Computed values

- gas-phase dissociation EtPO3H2⁺ → CH3CH2PO2OH + H⁺, parent molecule: ethylphosphonic acid: ωB97M-V//ωB97X-D3(BJ) (remark: not checked against measurements) ΔE of dissociation at 0 K 8.28 eV
- gas-phase dissociation InCl2(OPh)⁻ → InCl(OPh)⁻ + Cl: ωB97M-V//ωB97X-D3(BJ) (remark: not checked against measurements) ΔE of dissociation at 0 K 2.78 eV
- gas-phase dissociation Mo(NtBu)(NH2)2⁻ → Mo(NtBu)(NH2) + NH2⁻: ωB97M-V//ωB97X-D3(BJ) (remark: not checked against measurements) ΔE of dissociation at 0 K 3.59 eV
- gas-phase dissociation Si(CF3)⁺ (rearranged) → Si + CF3⁺: ωB97M-V//ωB97X-D3(BJ) (remark: not checked against measurements) ΔE of dissociation at 0 K 5.47 eV